First-principles data

Crystal  Space group  System  Functional  Remark  Result
amorphous phase of InGaZnO4 (270 K/ps quench)  -  O atom (neighbours Zn at 1.96 Å (which has 2 O), Zn at 1.97 Å (4 O), In at 2.16 Å (6 O), In at 2.23 Å (5 O); 3.18 Å from the defect) at interstitial H (charge -1; as H on metal; nearest metals Zn at 1.6 Å, Ga at 2.4 Å, Ga at 2.6 Å, Zn at 3.3 Å and Zn at 3.4 Å)  LAK on r2SCAN geometries  such values missed their lab check; a learned potential made the glass; usually not the lowest form at this charge; includes a lasting rearrangement of the glass  ¹⁷O quadrupolar coupling constant C_Q 1.66 MHz; η (EFG) 0.35
a-SiCN:H with 39 at.% H (modeled as Si36N22C28H54)  -  reaction Si-C + H2O → Si-OH + H-C of one molecule with one Si-C bond, avg. over 3 typical bond sites  PBE0-D3(BJ) on r2SCAN+rVV10 geometries  barely checked against measurements; the glass is a bond-switching model; probably about 0.2 eV too low, to judge by coupled cluster on molecules  energy of the transition state with respect to the separated reactants (free molecule and glass) 2.39 eV; barrier height from the molecule's lowest-energy configuration adjacent to the bond 2.72 eV
gaseous CuF(vtms)  -  name: fluoro(vinyltrimethylsilane)copper  binary-encounter-Bethe (BEB) theory on Hartree-Fock orbitals with an ωB97M-V threshold  not checked against measurements; its ionization threshold is unsure; Hartree-Fock's electronic state may differ from DFT's  total electron-impact ionization cross section at 70 eV 17.8 Å²; total electron-impact ionization cross section at 100 eV 18.2 Å²; total electron-impact ionization cross section at 200 eV 15.6 Å²; total electron-impact ionization cross section at 500 eV 9.94 Å²; total electron-impact ionization cross section at 1000 eV 6.26 Å²
diamond cubic Si  Fd-3m  interstitial C next to interstitial C, charge -1, spin 1/2, about Cs symmetry, nucleus: Si with 4 Si at 2.32 to 2.36 Å, 3.14 Å from the atom with the most spin, mean of 2 alike  HSE06  the isotropic part lacks core polarization  smallest-magnitude principal value of the ²⁹Si hyperfine tensor -34.0 MHz; intermediate-magnitude principal value of the ²⁹Si hyperfine tensor -35.3 MHz; ²⁹Si HF tensor principal value A_ii (largest in magnitude) -47.7 MHz
layer of adsorbed cyclopentadienyl (Cp) on the Al-terminated (110) surface of Al3Ta  -  lateral cell area: 1.86 nm²  rev-vdW-DF2  -  Φ at 3.8 adsorbates per nm² 4.22 eV; average Bader charge per adsorbate at a coverage of 3.8 nm⁻² -0.75 e; Φ at 4.3 adsorbates per nm² 4.35 eV; average Bader charge per adsorbate at a coverage of 4.3 nm⁻² -0.74 e; Φ at 4.8 adsorbates per nm² 4.43 eV; average Bader charge per adsorbate at a coverage of 4.8 nm⁻² -0.73 e
Cu  Fm-3m  slip by 1/2[110] on (001)  RPBE on r2SCAN geometries  not checked against measurements  unstable stacking fault energy γ_usf with relaxation only normal to the slip plane 690 mJ/m²
gadolinium-doped Al0.83Sc0.17N, rocksalt phase, doping level 12.5% of cation sites  -  cell and ions relaxed to zero stress, single Al34Sc8Gd6N48 SQS cell  PBEsol  not checked against measurements  lattice parameter a 4.290 Å
Nb(CH3)3Cl2* + SiH3* → Nb(CH3)3Cl* + SiH3Cl* on NbSi2(10-12) (Si termination)  -  -  harmonic transition-state theory on optB88-vdW//rev-vdW-DF2  the same calculation in rev-vdW-DF2 missed its lab check on barriers; the barrier may be too low, as DFT didn't follow the whole path  log10 of the forward rate constant in s⁻¹ at 200 °C, per site at unit coverages 3.1; log10 of the forward rate constant in s⁻¹ at 300 °C, per site at unit coverages 5.0; log10 of the forward rate constant in s⁻¹ at 400 °C, per site at unit coverages 6.4; log₁₀(k_−1/s⁻¹), reverse step, per site with θ = 1 for each reacting adsorbate, T = 300 °C 5.4